First-principles data

Calculations on the gas-phase dissociative electron attachment e⁻ + Bi(OtBu)3 → Bi(OtBu)2 + OtBu⁻ with B2GP-PLYP-D3(BJ)//ωB97X-D3(BJ) (remark: not checked against measurements) yield a thermochemical threshold energy at 0 K of 1.11 eV. With r2SCAN meta-GGA, we obtain for a chromium atom occupying a gallium lattice site in alpha-Ga2O3 a Bader charge of the Cr atom (defect charge +3) of 2.28 e, a Bader charge of the Cr atom (defect charge +2) of 2.20 e, a Bader charge of the Cr atom (defect charge +1) of 2.09 e and a Bader charge of the Cr atom (defect charge 0) of 1.86 e. With scalar-relativistic r2SCAN, we obtain for an isolated system of one neutral chromium atom and one neutral manganese atom (lowest electronic state found, relative to the separate atoms) (remark: not checked against measurements) an interaction energy (1.8 Å apart) of 0.492 eV, an interaction energy (2 Å apart) of -0.179 eV and an interaction energy (2.2 Å apart) of -0.567 eV. Calculations on the etch step (*N)2(*NH)Si(SH) + HF(g) → (*N)2(*NH)SiF + H2S(g) (HF replacing SH) on (0001) face of beta-Si3N4 carrying 6.0 NH2 and 6.0 NH groups per square nanometer (1.50 nm² cell) with transition-state theory on r2SCAN+rVV10 (remark: this method missed its lab check on barriers) yield a log10 of the rate of crossing the barrier in s⁻¹ (from the gas at 1 Torr, per free site, 25 °C) of -20.0, a log10 of the rate of crossing the barrier in s⁻¹ (from the gas at 1 Torr, per free site, 250 °C) of -10.3, a log10 of the rate of crossing the barrier in s⁻¹ (from the gas at 1 Torr, per free site, 600 °C) of -5.1, a log10 of the rate constant of crossing the barrier in s⁻¹ (from the adsorbed state, 25 °C) of -18.4, a log10 of the rate constant of crossing the barrier in s⁻¹ (from the adsorbed state, 250 °C) of -5.3 and a log10 of the rate constant of crossing the barrier in s⁻¹ (from the adsorbed state, 600 °C) of 1.6.